Calculated properties

cubic zirconium oxysulfide
functional: DFT (PBE)
bulk modulus B: 131 GPa

Cd2As3P (space group C2, no. 5)
functional: DFT-LDA
bulk modulus B: 51 GPa